When a Ga atom (bonded to 5 O; 3.94 Å from the defect) at interstitial H (charge +1; as a hydroxyl; nearest metals Zn at 2.3 Å, Zn at 2.4 Å, Zn at 2.5 Å, In at 2.5 Å and In at 2.7 Å) in InGaZnO₄ in the amorphous state is calculated with r2SCAN meta-GGA (remark: not checked against measurements; a learned potential made the glass; without the cell's charged background, about 0.2 eV higher per unit of positive charge; with the core hole its sign may differ), the initial-state Ga 1s binding-energy shift (relative to its element's mean in the defect-free film) is -0.20 eV and the initial-state Ga 1s binding-energy shift (relative to the same atom without the defect) is 0.02 eV. We ran HSE06 ΔSCF on r2SCAN+rVV10 geometries on a C atom (in a molecule with no bond to the surface; bonded to H, N and C; one of 2 alike) of intact adsorbed pyridine on low-cristobalite SiO₂ (101) facet terminated by single silanols at 4.9/nm² (surface concentration Γ = 0.61 nm⁻²) (remark: not checked against measurements) and found that its core-level C 1s binding-energy shift (relative to C bonded to H, N and C in gaseous pyridine) is 0.11 eV.